First-principles data

the gas-phase dissociative electron attachment e⁻ + MoO2FCl → MoO2Cl + F⁻ by ωB97M-V//ωB97X-D3(BJ) (remark: not checked against measurements) → E<sub>th</sub> (thermochemical, 0 K) 2.15 eV